compound, symmetry, case, theory, remark, result
OsRb2F6, P-3m1, "neutral Cu at an interstitial site, 27-atom cell", r2SCAN, "doubtful: the run may have ended in a false, metastable or unconverged electronic or spin state", density of states within about 0.4 eV of the Fermi level 0.334 states/eV per atom; spin polarisation near the Fermi level -98.18 %
Ga2Ti6N, P4/mmm, "Si replacing Ga, 1 in 8", HISS, -, density of states within about 0.4 eV of the Fermi level 0.522 states/eV per atom